DFT results

| Formula | Symmetry | Case | Theory | Remark | Result |
|---|---|---|---|---|---|
| a-InGaZnO (In:Ga:Zn = 3:1:2) | - | Ga atom (neighbours O at 1.85, 1.94, 1.97, 1.99 and 2.04 Å; nearest metal Ga at 2.84 Å; 4.25 Å from the defect) at an O vacancy holding one H (charge 0; as H on metal; the missing O was bonded to 3 In and 1 Ga; nearest metals Zn at 1.7 Å, Ga at 1.8 Å, In at 2.5 Å, Zn at 2.9 Å and Zn at 3.5 Å) | HSE06 on r²SCAN geometries | a learned potential made the glass; this form is never the stable one in HSE06 | l = 0 component of the spin population in the atom's PAW augmentation sphere 0.002 electrons; p-projected spin density integrated over the atomic PAW sphere 0.002 electrons; local d spin magnetization in the PAW sphere 0.000 electrons |
| the gas-phase dissociative electron attachment e⁻ + RhCl2(NH2) → RhCl2 + NH2⁻ | - | - | PBE0-D3(BJ)//ωB97X-D3(BJ) | not checked against measurements; a ground state's spin is unsure | minimum energy thermochemically required for the reaction at 0 K 1.55 eV |
| HfNiAl | P-62m | geometry optimized at the r²SCAN level | PBEsol | - | average carrier speed at the Fermi level 4.01 ×10⁵ m/s |
| an isolated pair of neutral Li and Zr atoms | - | lowest electronic state found, classical scattering by the repulsive part of the potential, by centre-of-mass energy | scalar-relativistic r²SCAN | not checked against measurements | transport cross-section σ<sub>tr</sub> at E = 100 eV 2.05 Å²; transport cross-section σ<sub>tr</sub> at E = 300 eV 1.03 Å²; transport cross-section σ<sub>tr</sub> at E = 1000 eV 0.434 Å²; transport cross-section σ<sub>tr</sub> at E = 3000 eV 0.160 Å² |
| B2 RuAl | Pm-3m | substitutional germanium on the aluminum site | RPBE | not checked against measurements | triply degenerate eigenvalue of the elastic dipole tensor (> 0 for dilatation of the crystal) 0.2 eV |
| the gas-phase dissociative ionization e⁻ + ZrF4(NMe3) → ZrF4⁺ + NMe3 + 2 e⁻ | - | - | B2GP-PLYP-D3(BJ)//ωB97X-D3(BJ) | not checked against measurements | minimum energy thermochemically required for the reaction at 0 K 15.28 eV |
| a-InGaZnO (In:Ga:Zn = 2:1:1) | - | O atom (neighbours Ga at 1.98 Å (which has 4 O), Zn at 2.02 Å (3 O), In at 2.17 Å (5 O), In at 2.25 Å (6 O); 2.52 Å from the defect) at an O vacancy (charge +1; the missing O was bonded to 2 In and 2 Zn; nearest metals Zn at 1.9 Å, Zn at 2.0 Å, In at 2.4 Å, In at 2.5 Å and Ga at 3.3 Å) | LAK on r²SCAN geometries | not checked against measurements; a learned potential made the glass; it may ionize in a larger cell; this form is never the stable one in HSE06 | ¹⁷O isotropic hyperfine coupling constant -83.0 MHz; ¹⁷O HFC tensor principal value of least magnitude -77.0 MHz; principal ¹⁷O hyperfine coupling constant of intermediate magnitude -77.0 MHz; principal ¹⁷O hyperfine coupling constant of largest magnitude -96.0 MHz |
| Ni(tmeda)(C2H4)Cl adsorbed on Ni(111) | - | tmeda: tetramethylethylenediamine | rev-vdW-DF2 | some starts fell apart, so it may be short-lived | net atoms-in-molecules (AIM) charge of the adsorbate -0.35 e; adsorbate-induced work function change, one adsorbate per 1.32 nm² -1.63 eV; wavenumber of the stiffest harmonic adsorbate mode 3048 cm⁻¹ |
| low-cristobalite SiO<sub>2</sub> (101) facet terminated by single silanols at 4.9/nm² | - | O atom (in Cl3HHfLaO2; bonded to Hf and La) of the adsorbed product of the step La-O-H* + HfCl4 → La-O-HfCl3* + HCl (earlier: LaCp3 binds at O-H and loses Cp as CpH, then H2O replaces the grafted group's Cp with OH, releasing CpH (twice)), surface concentration Γ = 0.61 nm⁻² | r²SCAN on r²SCAN+rVV10 geometries | the product may have lower forms | ground-state QTAIM charge of O -1.16 e; final-state Bader charge of O, including the core-hole charge -0.70 e; Bader electrons gained by the adsorbate upon core-hole creation (overestimates the charge transfer) 0.13 |
| amorphous HfO<sub>2</sub> with 6.7 OH per 100 Å² of surface | - | reaction Hf(NMe2)4 → HfC8H24N4(H)* (in which the surface's O-H bond parts, with what it took from the surface in brackets; Hf(NMe2)4 = tetrakis(dimethylamido)hafnium) at a full inhibitor layer of 2,2,6,6-tetramethyl-3,5-heptanedione (enol) (bound by Hthd + OH* → C11H19O2* + H2O; 1.7 per nm²), surface cell area 1.19 nm², p = 10 Pa | transition-state theory on ωB97M-V//r²SCAN+rVV10 | not checked against measurements; one patch of a glass that a learned potential made; the product can fall back, so it assumes a further step that takes 1 s; with estimated vibrations | common logarithm of the net per-site reaction rate in s⁻¹ at 150 °C, competition from other reactions ignored -15.5; common logarithm of the net per-site reaction rate in s⁻¹ at 250 °C, competition from other reactions ignored -15.7; common logarithm of the net per-site reaction rate in s⁻¹ at 350 °C, competition from other reactions ignored -16.5 |
| a-MgSiO<sub>3</sub> | - | reaction Mg-O + H2O → Mg-OH + H-O of one molecule with one Mg-O bond, a single bond of length 1.91 Å selected for low TS energy, target Mg bound to 5 O, departing O bound to 1 Si plus 2 Mg at 88° and 170° from the bond | PBE0-D3(BJ) on r²SCAN+rVV10 geometries | a learned potential made the glass; the attacked bond doesn't fully break | calculated transition-state band gap at Γ 6.38 eV; calculated HOMO–LUMO gap of the product cell at Γ 6.42 eV |
| the reaction Ti(CH3CH(CH3)O)3(NH2)* → Ti(CH3CH(CH3)O)2(NH2)* + CH3CH(CH3)O* on N/Ti-terminated TiN(100) | - | - | rev-vdW-DF2 | this method missed its lab check | activation energy (E<sub>a</sub>) relative to the adsorbed reactant state 1.70 eV |